{"formula": "orthorhombic AgYSrSe3", "sg": "Cmcm", "case": "sulfur at the selenium position (S_Se) (5-fold site), 1 out of 18", "xc": "r²SCAN-L", "computed largest energy gap near the Fermi level [eV]": 1.672, "computed energy separation between the highest filled and lowest empty states [eV]": 1.672}
{"formula": "InLiF3", "case": "(001)-oriented film, slab thickness of about 13 Å, indexed in the ordered cell, In atoms nearest the surface replaced with Ga", "xc": "WC", "electronic DOS in a window of about ±0.2 eV centered on the Fermi energy [states/eV per atom]": 0.358}